Computed values

Q: What does LDA give for monoclinic P21/c HfO2 with 6.25% cation-site Eu doping and 1.56% of O sites vacant for charge compensation (stress-free, one quasi-random Hf30Eu2O63 cell) (remark: not checked against measurements; 4f levels left out)?
A: The calculated bandgap (counting any defect levels) is 3.80 eV.

Q: What does LDA give for tetragonal P42/nmc HfO2 with Ho substituting 18.8% of the cation sites and charge-compensating vacancies on 4.69% of the O sites (stress-free, one quasi-random Hf26Ho6O61 cell) (remark: not checked against measurements; the tetragonal cell is distorted, and is tetragonal only on average; nearer to cubic than to tetragonal; 4f levels left out)?
A: The calculated bandgap (counting any defect levels) is 4.10 eV.

Task: estimate the HSE06 on r2SCAN+rVV10 geometries result for wurtzite AlN with 8.33% Zn and 8.33% Hf on the cation sublattice ((0001) film at -3% biaxial strain, one quasi-random Al40Zn4Hf4N48 cell, lowest unconstrained path found for polarization reversal in 48 formula units).
Answer: calculated bandgap (at the transition state) 3.56 eV

Q: What does HSE06 on r2SCAN+rVV10 geometries give for polar orthorhombic (Pca21) HfO2 with Li on 6.25% of the cation sites and compensating vacancies on 4.69% of the O sites (stress-free, one quasi-random Hf30Li2O61 cell, uniform polarization reversal with oxygen crossing the cation planes, through Pbcm)?
A: The calculated bandgap (at the transition state) is 4.98 eV.

Q: What does HSE06 on r2SCAN+rVV10 geometries give for polar orthorhombic (Pca21) HfO2 with Ba on 3.12% of the cation sites and Mo on 3.12% of the cation sites (stress-free, one quasi-random Hf30BaMoO64 cell, uniform polarization reversal with the polar and spacer layers swapping roles)?
A: The calculated bandgap (at the transition state) is 3.83 eV.

Task: estimate the PBEsol result for polar orthorhombic (Pca21) HfO2 with La on 6.25% of the cation sites and compensating vacancies on 1.56% of the O sites (clamped to the polar phase's (111) plane at 0% biaxial strain, in its own lowest orientation, one quasi-random Hf30La2O63 cell) (remark: not checked against measurements).
Answer: calculated bandgap (counting any defect levels) 3.50 eV

Task: estimate the HSE06 on r2SCAN+rVV10 geometries result for a bilayer of boron phosphide on WSSe (Se-W-S from the bottom) in AbA Bc stacking (sites lettered from the bottom, anions in capitals, strained to a common lattice) (remark: not checked against measurements).
Answer: calculated bandgap 1.30 eV

Task: estimate the HSE06 on r2SCAN+rVV10 geometries result for wurtzite AlN with 16.7% Ga and 16.7% La on the cation sublattice (stress-free, one quasi-random Al32Ga8La8N48 cell, uniform polarization reversal through the layered hexagonal structure).
Answer: calculated bandgap (at the transition state) 2.66 eV

Q: What does HSE06 on r2SCAN+rVV10 geometries give for a bilayer of WSiGeN4 (N-Ge-N-W-N-Si-N from the bottom) on WSi2N4 in AbBcBbA BaAcAaB stacking (sites lettered from the bottom, anions in capitals, strained to a common lattice) (remark: not checked against measurements)?
A: The calculated bandgap is 1.85 eV.

Q: What does PBEsol give for cubic rocksalt (B1) Al0.67Sc0.33N with magnesium and hafnium substituting 4.17% and 4.17% of the cations, respectively (stress-free, one quasi-random Al28Sc16Hf2Mg2N48 cell) (remark: the same calculation in HSE06 missed its lab check)?
A: The calculated bandgap (counting any defect levels) is 1.12 eV.

Q: What does HSE06 on r2SCAN+rVV10 geometries give for polar orthorhombic (Pca21) HfO2 with Er on 6.25% of the cation sites and compensating vacancies on 1.56% of the O sites ((111) film at -2% biaxial strain, one quasi-random Hf30Er2O63 cell, uniform polarization reversal with the polar and spacer layers swapping roles) (remark: 4f levels left out)?
A: The calculated bandgap (at the transition state) is 5.31 eV.

Task: estimate the rev-vdW-DF2 with spin-orbit coupling result for a bilayer of GaSe-type Ga2SSe (S-Ga-Ga-Se from the bottom) on GaS in AbbA BccB stacking (sites lettered from the bottom, anions in capitals, strained to a common lattice) (remark: not checked against measurements).
Answer: calculated bandgap 1.82 eV

Q: What does HSE06 on r2SCAN+rVV10 geometries give for polar orthorhombic (Pca21) Hf0.5Zr0.5O2 with uncompensated vacancies on 3.12% of the O sites (clamped to the polar phase's (111) plane at 0% biaxial strain, in its own lowest orientation, one quasi-random Hf16Zr16O62 cell) (remark: not checked against measurements)?
A: The calculated bandgap (counting any defect levels) is 2.36 eV.

Q: What does r²SCAN give for (In, La) co-doped layered hexagonal AlN with 16.7% In and 16.7% La on the cation sites, layers held flat (stress-free, one quasi-random Al32In8La8N48 cell) (remark: the same calculation in HSE06 missed its lab check)?
A: The calculated bandgap (counting any defect levels) is 1.70 eV.

Q: What does HSE06 on r2SCAN+rVV10 geometries give for Ce-doped antipolar orthorhombic Pbca HfO2 with 12.5% of the cation sites occupied by Ce (clamped to the polar phase's (001) plane at -2% biaxial strain, in its own lowest orientation, one quasi-random Hf28Ce4O64 cell) (remark: not checked against measurements)?
A: The calculated bandgap (counting any defect levels) is 4.01 eV.

Q: What does HSE06 on r2SCAN+rVV10 geometries give for wurtzite AlN with Ca on 16.7% of the cation sites and Ti on 16.7% of the cation sites ((0001) film at -2% biaxial strain, one quasi-random Al32Ca8Ti8N48 cell, lowest unconstrained path found for polarization reversal in 48 formula units)?
A: The calculated bandgap (at the transition state) is 2.71 eV.

Task: estimate the HSE06 on r2SCAN+rVV10 geometries result for tetragonal HfO2:Sc,P (P42/nmc, 3.12% Sc and 3.12% P relative to all cations) (stress-free, one quasi-random Hf30ScPO64 cell) (remark: not checked against measurements).
Answer: calculated bandgap (counting any defect levels) 6.27 eV

Task: estimate the HSE06 result for polar orthorhombic (Pca21) HfO2 with Y on 6.25% of the cation sites and H on 3.12% of the anion sites (stress-free, one quasi-random Hf30Y2O62H2 cell) (remark: not checked against measurements).
Answer: calculated bandgap (counting any defect levels) 5.98 eV

Task: estimate the r2SCAN+rVV10 result for a parallel bilayer of GaSe-type AlS on GaS in AbbA CaaC stacking (sites lettered from the bottom, anions in capitals, strained to a common lattice) (remark: not checked against measurements).
Answer: calculated bandgap 2.14 eV

Q: What does DD-PBE0 on r2SCAN+rVV10 geometries give for BaTiO3 in the perovskite structure with 1 La and 1 Ga substituting for Ba and Ti, respectively, per 8 f.u. (one quasi-random cell, stress-free, space group R3m) (remark: not checked against measurements)?
A: The calculated bandgap is 3.75 eV.

Task: estimate the HSE06 on r2SCAN+rVV10 geometries result for bilayer GaSe-structure Ga2SeTe in AbbA CbbC stacking with Te faces meeting at the interface (Se-Ga-Ga-Te below, Te-Ga-Ga-Se above) (sites lettered from the bottom, anions in capitals) (remark: not checked against measurements).
Answer: calculated bandgap 1.88 eV

Q: What does HSE06 on r2SCAN+rVV10 geometries give for HfO2:Mg (Pca2₁, 6.25% cation-site substitution, 3.12% of O sites vacant for charge balance) (clamped to the polar phase's (111) plane at +2% biaxial strain, in its own lowest orientation, one quasi-random Hf30Mg2O62 cell) (remark: not checked against measurements)?
A: The calculated bandgap (counting any defect levels) is 5.63 eV.

Q: What does r2SCAN+rVV10 give for zinc blende ZnO with Na on 16.7% of the cation sites and Ga on 16.7% of the cation sites (stress-free, one quasi-random Zn32Na8Ga8O48 cell) (remark: the same calculation in HSE06 missed its lab check)?
A: The calculated bandgap (counting any defect levels) is 1.06 eV.

Q: What does PBEsol give for wurtzite GaN with 16.7% Be and 16.7% Ge on the cation sublattice (stress-free, one quasi-random Ga32Be8Ge8N48 cell) (remark: the same calculation in HSE06 missed its lab check)?
A: The calculated bandgap (counting any defect levels) is 1.67 eV.

Task: estimate the PBEsol result for perovskite CaTiO3 with 4 K for Ca and 4 Ta for Ti in 8 formula units (one quasi-random cell, stress-free, space group P1) (remark: not checked against measurements; its symmetry isn't settled).
Answer: calculated bandgap 2.28 eV

Q: What does r2SCAN+rVV10 give for a 6-layer stack of MoS2 in AbA CaC AbA CaC AbA BcB stacking (sites lettered from the bottom, anions in capitals) (remark: not checked against measurements)?
A: The calculated bandgap is 1.08 eV.

Q: What does HSE06 on r2SCAN+rVV10 geometries give for w-ZnO:Ca with Ca at 25% of cation sites ((0001) film at +2% biaxial strain, one quasi-random Zn36Ca12O48 cell, uniform polarization reversal through the layered hexagonal structure)?
A: The calculated bandgap (at the transition state) is 3.37 eV.

Q: What does HSE06 on r2SCAN+rVV10 geometries give for Si,Ce co-doped antipolar orthorhombic Pbca ZrO2 with 6.25% Si and 6.25% Ce on the cation sites (stress-free, one quasi-random Zr28Si2Ce2O64 cell) (remark: not checked against measurements)?
A: The calculated bandgap (counting any defect levels) is 3.79 eV.

Q: What does PBEsol give for polar orthorhombic (Pca21) HfO2 with Ce on 6.25% of the cation sites (clamped to the polar phase's (001) plane at +3% biaxial strain, in its own lowest orientation, one quasi-random Hf30Ce2O64 cell) (remark: not checked against measurements)?
A: The calculated bandgap (counting any defect levels) is 2.00 eV.

Task: estimate the r²SCAN result for monoclinic (P21/c) ZrO2 with Ho on 6.25% of the cation sites and compensating vacancies on 1.56% of the O sites (stress-free, one quasi-random Zr30Ho2O63 cell) (remark: not checked against measurements; 4f levels left out).
Answer: calculated bandgap (counting any defect levels) 4.07 eV

Q: What does HSE06 on r2SCAN+rVV10 geometries give for polar orthorhombic (Pca21) HfO2 with Y on 6.25% of the cation sites and Nb on 6.25% of the cation sites ((001) film at +2% biaxial strain, one quasi-random Hf28Y2Nb2O64 cell, uniform polarization reversal with oxygen crossing the cation planes, through Pbcm)?
A: The calculated bandgap (at the transition state) is 4.44 eV.

Task: estimate the HSE06 on r2SCAN+rVV10 geometries result for polar orthorhombic (Pca21) ZrO2 with Nd on 6.25% of the cation sites and compensating vacancies on 1.56% of the O sites ((001) film at 0% biaxial strain, one quasi-random Zr30Nd2O63 cell, uniform polarization reversal with the polar and spacer layers swapping roles) (remark: 4f levels left out).
Answer: calculated bandgap (at the transition state) 5.05 eV